According to r2SCAN meta-GGA, CuNbO3F [P-1] has a magnetic moment of 0.0 μB/atom.
According to r2SCAN+U, RbNpO2(CO3) [Pmn21] has a magnetic moment of 0.2 μB/atom.
According to r2SCAN meta-GGA, CrMn22C6 [Fm-3m] has a magnetic moment of 0.0 μB/atom.
At the r2SCAN meta-GGA level, KNa2LiRh2O6 [C2/m] shows a magnetic moment of 0.0 μB/atom.